[r²SCANh] GaGeAs [No. 92]: calculated least direct gap = 1.48 eV, calculated band gap with spin-orbit coupling = 1.47 eV, density = 5.12 g/cm³, energy above competing phases = 103 meV/atom